Computed values

amorphous HfO2 with 6.7 F per nm², reaction Hf* + 4 F* + 3 HBr(g) → Hf vacancy + HfFBr3(g) + 3 HF(g) at a top Hf atom (originally bonded to 5 F and 1 O), 1.19 nm² cell
functional: HSE06-D3(BJ)//r2SCAN+rVV10
remark: r2SCAN+rVV10 missed its lab check on which materials etch; one patch of a glass that a learned potential made; the surface is metastable, as it has a lower form
overall reaction energy per atom removed: 4.30 eV

silver atom replacing ruthenium at the Σ3 [1-10](112) symmetric tilt grain boundary in RuAl of CsCl type, one solute atom per 0.87 nm²
functional: DFT-r2SCAN
remark: not checked against measurements; the host has moments that may be an artifact
Rice-Wang change in the work of separation per solute atom (negative if embrittling) (solute at its most stable site on either fracture surface): -1.38 eV
change in the work of separation per area (solute at its most stable site on either fracture surface): -0.25 J/m²
free-surface segregation energy from a substitutional site in bulk RuAl (negative if bound) (solute at its most stable site on either fracture surface): -1.39 eV

anatase TiO₂ supercell of 8 formula units with 2 Al and 1 Mo substituting for Ti, lowest arrangement found, stress-free, space group Cm, the ideal anatase cell's axes a ≤ b
functional: DFT-PBEsol
remark: not checked against measurements; includes local shifts around the defects
mean polar displacement of Ti along a: 0.000 Å
mean polar displacement of Ti along b: 0.015 Å
mean polar displacement of Ti along c: 0.032 Å
ionic polarization from formal charges: 1.9 μC/cm²

Mg1 O1, vanadium substitutional on Mg, neutral, 3 unpaired electrons
functional: DFT-r2SCAN
displacement of V from the lattice site: 0.00 Å